Calculated properties

Formula	Space group	Case	Functional	Remark	Result	expt.
TiIrCuIn	F-43m	+1.6% biaxial strain in the (111) plane	MACE-MPA-0 (machine-learned potential)	-	volume per atom 16 Å^3/atom	-
orthorhombic Mg₃Sb₂O₈	Cmce	-	HSE06	-	calculated band gap 3.4 eV	-
tetragonal KAgH₃	I4/mmm	-	HSEsol	-	calculated Eg (direct) 1.056 eV; hole effective mass mh* harmonically averaged over directions 0.236 m_e	-
orthorhombic La₃Rh₂ZnGa₂	Imm2	-	HSE06	doubtful: it includes the strain energy of another functional's geometry	total-energy difference E − E(ordered Amm2) 0.743 meV per atom	-
cubic ScSn₂TaO₆	Fm3̄m	-	TPSS	-	average electron effective mass 0.24 m_e	-
tetragonal TiW₄	I4/m	-	PBEsol+DMFT	-	largest screened d-shell local moment in the paramagnetic phase 0.059 Bohr magnetons; largest instantaneous d-shell magnetic moment 1.589 Bohr magnetons; quasiparticle mass enhancement 1.039	-
PbNb2O6	Pmma	-	HSE06	-	calculated band gap 2.9 eV	-
tetragonal HfTiCu	P4/nmm	+1.5% (110) biaxial strain	PET-MAD-S 1.6 (machine-learned potential)	-	volume per atom 17 Å^3/atom	-
CdB2O4	I4/m	-	GW (G0W0@r²SCAN)	-	calculated Eg (direct) 5.931 eV	-
monoclinic ordered Sr₀.₅Ca₁.₅Si₀.₅Ge₀.₅	Cm	-	r2SCAN	-	ΔEf -0.6 eV per atom	-
hexagonal Ta₆AlGaP	P6̄	cell parameters taken from Zr₆AlGaP	PBEsol	-	electronic density of states near the Fermi level (within about 0.2 eV) 0.660 states/eV per atom	-
monoclinic La₂Cu₂Au₃	C2/m	at a pressure of 1 GPa	r2SCAN	-	reflectance (589 nm) 55.00 %; refractive index n (λ = 589 nm) 2.590; imaginary part of the refractive index at 589 nm 3.184; refractive index n (λ = 193 nm) 1.347; imaginary part of the refractive index at 193 nm 1.912	-
Cs4RbAuO2S	P4/mmm	-	AM05	-	bulk modulus B 23 GPa	-
tetragonal FePd₂Au	P4/mmm	all spins aligned parallel	BEEF-vdW	-	electronic density of states near the Fermi level (within about 0.4 eV) 0.743 states/eV per atom; spin polarization ratio near the Fermi energy -59.31 %; maximum local spin moment 3.113 Bohr magnetons	-
C4H6Cl10Ge4	P-1	-1% uniaxial strain along [010]	r²SCAN+D3(BJ)	-	volume per atom 19 Å^3/atom	-
thortveitite (scandium pyrosilicate)	-	at a pressure of 5 GPa	GLLB-SC	-	calculated band gap 8.1 eV	-
Bi4Se7S	Cm	-2.4% uniaxial strain along [010]	GFN1-xTB (tight binding)	-	strain energy 2.629 meV per atom; uniaxial stress (tension positive) -1.548 GPa	-
hexagonal NbPtAl	P6̄2m	-	PET-OMAD-S (machine-learned potential)	without LO-TO splitting	top zone-centre optical mode 315 cm^-1	-
Ni2AuCuIn8	P422	-	r2SCAN	-	density 9.184 g cm⁻³; average distance from each atom to its closest neighbor 2.690 Å; unit-cell edge length a 6.677 Å; unit-cell parameter c 5.258 Å; average distance from the Au site to its 10 nearest neighbors 2.878 Å	-
orthorhombic Fe₃Ir₃Co₈	Cmmm	+3% uniaxial deformation along [010]	MACE-MPA-0 (machine-learned potential)	-	volume per atom 12 Å^3/atom	-
orthorhombic Pb₃CdSSe₃	Imm2	+1% uniaxial deformation along [100]	r2SCAN	-	hole effective mass mh* harmonically averaged over directions 0.241 m_e	-
monoclinic C₂₀H₁₂Cl₂N₄O₄	Cc	-	PBEsol+D3	-	calculated band gap 1.3 eV	-
orthorhombic Ni₃Co₃Ga₂	Pmmm	-	MACE-MPA-0 (machine-learned potential)	-	Hill-averaged shear modulus GH 67.92 GPa; modulus of elasticity (Hill average) 178.8 GPa; Poisson's ratio (Voigt–Reuss–Hill average) 0.316; longitudinal wave velocity of the polycrystalline aggregate 5.355 km/s; transverse acoustic velocity vT in polycrystalline form 2.776 km/s; Debye temperature from elastic constants 408.7 K	-
hexagonal CoNiSi	P6₃/mmc	-	r2SCAN	-	electronic density of states near the Fermi level (within about 0.2 eV) 0.697 states/eV per atom	-
orthorhombic C₂N₂Te	Cmce	at a pressure of 1.5 GPa	rVV10	-	hole effective mass mh* harmonically averaged over directions 0.877 m_e	-
15R-carborundum	-	+0.75% shear deformation between [112̄0] and [11̄00]	GFN1-xTB (tight binding)	doubtful	average electron effective mass 0.55 m_e	unstrained SiC (15R, R3m): electron mass = 1 m_e
tetragonal AuCd₄	I4/m	-	PBEsol	-	volume per atom 19 Å^3/atom	-
orthorhombic Co₂Pd₂Cu₃	Imm2	-1% uniaxial deformation along [100]	PBEsol	-	magnetization M 0.6 Bohr magnetons per atom	-
trigonal Cu₃LaAs₂	P3̄m1	-	PBEsol	doubtful: the cell is unstable against strain in DFT	C11 199.6 GPa; C12 76.36 GPa; C13 63.72 GPa; C33 170.8 GPa; C44 7.12 GPa	-
hexagonal LaAlSiO	P6₃mc	-	HSE06	-	calculated band gap 1.0 eV	-
orthorhombic PtCuPTe₂	Cmc2₁	+2% (100) biaxial strain	LAK	-	electronic density of states near the Fermi level (within about 0.2 eV) 0.233 states/eV per atom	-
orthorhombic In₃B₂SbAs₄	Imm2	-3.6% uniaxial deformation along [100]	PBEsol	-	electronic density of states near the Fermi level (within about 0.2 eV) 0.194 states/eV per atom; uniaxial stress (tension positive) -2.822 GPa	-